When Ba2CuTeO6 (I4/mmm) is calculated with r2SCAN and HSE06, the ω_LO,max is 712 cm-1.
When Tl2Hg3S4 (C2/c) is calculated with r2SCAN+rVV10, the per-axis rms displacement of Tl atoms from equilibrium at 0 K is 0.046 Å, the per-axis rms displacement of Hg atoms from equilibrium at 0 K is 0.044 Å and the per-axis rms displacement of S atoms from equilibrium at 0 K is 0.058 Å.
We ran r2SCAN on Ruddlesden–Popper BaLa2In2O7 and found that its wavenumber of the most intense infrared band is 260 cm-1, its band strength A of the most intense IR absorption is 1609 km/mol, its total infrared intensity is 9714 km/mol and its ω_LO,max is 667 cm-1.
When arsenopyrite-type RhP2 (P21/c) is calculated with r2SCAN, the highest lattice vibrational frequency is 489 cm-1, the arithmetic mean of the phonon frequencies is 303 cm-1, the Debye temperature Θ_D based on the mean phonon frequency ⟨ω⟩ is 581 K, the largest gap in the vibrational density of states (VDOS) is 18 cm-1, the vibrational energy at 0 K is 56.3 meV/atom and the heat capacity per unit mass at constant volume and 298 K is 0.376 J/(g K).